Calculated properties

At the DD-PBE0 level, interstitial oxygen in amorphous InGaZnO₄ quenched at 3 K/ps (at a site where it rests at charge 0 as a peroxide ion, with O bonded to Ga at 2.06 Å, In at 2.37 Å, In at 2.44 Å, and O bonded to Ga at 1.86 Å, In at 2.44 Å) (remark: a learned potential made the glass; not checked against measurements, and a related check on crystals missed; a single hole may be bound too weakly; one site in one model) shows a (1−/2−) level's depth below the conduction band minimum of 1.76 eV and a (1−/2−) level relative to the valence band maximum of 1.75 eV.